Simulation summary

crystal, symmetry, method, polycrystalline longitudinal sound velocity [km s⁻¹], transverse sound velocity v_t of the polycrystalline aggregate [km s⁻¹], Debye temperature Θ_D from the average sound velocity [K]
ordered Sc0.5In0.5N, Fd-3m, GGA-PBE, 7.009, 3.963, 569.2